rhombohedral BaTiO3, Gd_{Ti}, 1 in 7; DD-r2SCANH; calculated widest band gap in the vicinity of the Fermi level: 3.845 eV; calculated HOMO-LUMO energy gap ΔE_HL: 0.000 eV; net μ_spin per cell: 6 μ_B; maximum spin magnetic moment on a single atom: 6.778 μ_B; vs experiment: BaTiO3 (P4mm): band gap = 3.2 eV (undoped)
Sr2MnWO6 (P2_1/c), V_{O} (q = 0) (site 1 of 3), 40-atom cell; GAM (remark: not the ground state); net μ_spin per cell: 18 μ_B; maximum spin magnetic moment on a single atom: 4.456 μ_B
ZrAgCu (P-6m2); DFT-r2SCAN; N(E) within ~0.4 eV of E_F: 0.625 states/eV per atom
MoW2Mn6Si3 (C2/m); PET-OMat-S (machine-learned potential); Voigt–Reuss–Hill shear modulus: 123.2 GPa; modulus of elasticity (Hill average): 320.3 GPa; maximum phonon frequency at Γ (simulation cell): 343.5 cm^-1; ΔH_mix relative to WMn2Si (P4/mmm) and MoMn2Si (P4/mmm): 0.596 meV/atom; polycrystalline Poisson's ratio ν (Hill average): 0.300; longitudinal wave velocity of the polycrystalline aggregate: 6.578 km s⁻¹
TiCuAl6 (P4/mmm); DFT (LDA); N(E) within ~0.4 eV of E_F: 0.513 states/eV per atom
(001)-oriented SrMgAu surface (Pnma), 17.8 Å film; MS1 (remark: doubtful: it includes the strain energy of another functional's geometry); γ_surf: 0.7 J/m^2
V6W5Mo (Immm); DFT-PBEsol; lowest optical phonon frequency at Γ (imaginary shown as negative): 125.8 cm^-1
Cs2KCr3Te6 (C2/m); vdW-DF-cx (remark: doubtful: it includes the strain energy of another functional's geometry); ΔE_f: -0.6 eV per atom
Fe2NiZnN (P4/mmm), Mn_{Ni}, 16.7% Mn; DFT-r2SCAN; unit-cell parameter a: 3.773 Å; c-axis lattice parameter: 3.839 Å; average distance from the impurity site to the 2 nearest atoms: 2.003 Å; per-atom volume change ΔV/V_0: 1.075 %
(100)-oriented SrPdZnGa2 surface (I-4m2), 8.7 Å film; r2SCAN+D3(BJ); E_vac − E_F: 3.8 eV
Fe4Ni5 (Immm); PBEsol+DMFT; long-time d-shell moment in the paramagnet (maximum over sites): 2.047 μ_B; largest unscreened (instantaneous) d-shell local moment: 2.485 μ_B
Na3LiB4C4 (P-6m2); GAM; Voigt–Reuss–Hill shear modulus: 108.9 GPa; modulus of elasticity (Hill average): 258.3 GPa; C11: 517.9 GPa; C12: 66.42 GPa; C13: -2.24 GPa; C33: 211.9 GPa
B2 CoAl (Pm-3m), Au substituting for Al, 1 in 16; MS-PBEl (remark: doubtful: it includes the strain energy of another functional's geometry); substitution energy: 2.3 eV
(100)-oriented HfCoPt2 surface (I4/mmm), 3.9 Å film; PET-OMat-S (machine-learned potential); γ_surf: 2.0 J/m^2
(110)-oriented SrAuBi surface (F-43m), 12.5 Å film; DFT-HSE06; calculated E_g: 0.4 eV
(11-20)-oriented Mg2Pd4In3 surface (P-3m1), 6.8 Å film; DFT-PBEsol; N(E) within ~0.2 eV of E_F: 0.406 states/eV per atom
SrCuInSe3 (P21/m), (010) surface, 4.0 Å film; DFT-HSE06; calculated E_g: 2.6 eV
(001)-oriented LaAlGe2 surface (Cmcm), 9.4 Å film; DFT (LDA) (remark: doubtful: it includes the strain energy of another functional's geometry); γ_surf: 0.6 J/m^2
W2MoGe2Si4 (I4mm), W_{Ge} (q = 0) (next to 4 Mo, 5 Si and 1 W), 36-atom cell, from the pure elements; PET-OMAD-S (machine-learned potential); E_f: 2.4 eV
beta-NaFeO2-type ZnGeN2, W_{Zn}, 1 in 8; mTASK (remark: doubtful); net μ_spin per cell: 2 μ_B
Ba2Sr2PBr5 (Immm); optB88-vdW; m_e*: 0.46 mₑ
Ir4Rh6NiPt3 (P1); PET-OMat-S (machine-learned potential); ΔE_f: 0.0 eV per atom
AuAlTe2 (I-42d); N12; Voigt–Reuss–Hill shear modulus: 20.83 GPa; modulus of elasticity (Hill average): 55.36 GPa; C11: 72.45 GPa; C12: 44.84 GPa; C13: 45.51 GPa; C33: 69.64 GPa
(10-10)-oriented LaAg2Sn surface (P6_3/mmc), 12.4 Å film; DFT-HSE06; calculated E_g: 0.0 eV
CsKSb3 (Fmmm, #69), substitutional Rb on the K site, 1 in 6; r2SCAN+rVV10; substitution energy: -0.1 eV
NbPtS3Se (Pm); rVV10; cell volume per atom: 20 Å³/atom
(110)-oriented Sc4GeTe4 surface (C2/m), 11.3 Å film; DFT-PBEsol; EA: 4.3 eV
MgZr3N (Pmmm), V_{N} (q = 0), 30-atom cell, from the pure elements; DFT-r2SCAN; E_f: 4.4 eV
Sn2PtS6 (C2/m); GAM; calculated min. direct gap: 1.750 eV
Sc6Ag5Sn, (001) thin film, about 7 Å thick ({110} on the underlying cubic axes); DFT-HSE06; E_vac − E_F: 3.7 eV
NbMo8 (I4/mmm), neutral Nb-on-Mo antisite (next to 8 Mo), 27-atom cell; DFT-r2SCAN; N(E) within ~0.4 eV of E_F: 0.558 states/eV per atom
(11-20)-oriented CsCrTe2 surface (R-3m), 4.1 Å film; r2SCAN+rVV10 (remark: doubtful: it includes the strain energy of another functional's geometry); γ_surf: 0.3 J/m^2